Calculated properties

crystal  system  theory  remark  result
OH-terminated α-cristobalite SiO$_2$(101) with 4.9 OH nm⁻² as single silanols  reaction O-AlMeCl* + NH2 → O-AlCl(CH2)* + NH3 (hydrogen abstraction by a radical; following O-H* + AlMe2Cl → O-AlMeCl* + CH4; the grafted Al is bonded to one O and one OH of the surface), simulation cell of area 1.63 nm²  transition-state theory on HSE06-D3(BJ)//r2SCAN+rVV10  not checked against measurements; a lower path may exist; depends by tenths of an eV on whether the radical is hydrogen-bonded; depends on whether the radical takes a hydrogen bond  log10(r/s⁻¹) per free site from the gas at 1 Torr and 100 °C 0.5; log10(r/s⁻¹) per free site from the gas at 1 Torr and 200 °C 1.0; log10(r/s⁻¹) per free site from the gas at 1 Torr and 300 °C 1.4; log10(r/s⁻¹) per free site from the gas at 1 Torr and 400 °C 1.8; base-10 log of the elementary-step rate constant, in s⁻¹, from the adsorbed initial state at 100 °C 6.5
Cl/Ge(001)-(2×1), Cl-covered everywhere but the reaction site  reaction GeCl4(g) → GeCl3* + Cl* (dissociative adsorption) at the two atoms of one dimer (bare Ge and bare Ge), surface supercell of 2.56 nm²  transition-state theory on rev-vdW-DF2//r2SCAN+rVV10  r2SCAN+rVV10 missed its lab check on barriers  log10(rate/s⁻¹) per free site from the gas at 1 Torr, 300 °C 1.1; log10(rate/s⁻¹) per free site from the gas at 1 Torr, 400 °C 1.2; log10(rate/s⁻¹) per free site from the gas at 1 Torr, 500 °C 1.2; log10[k(300 °C)/s⁻¹], starting from the adsorbed state 7.5; log10[k(400 °C)/s⁻¹], starting from the adsorbed state 8.2; log10[k(500 °C)/s⁻¹], starting from the adsorbed state 8.7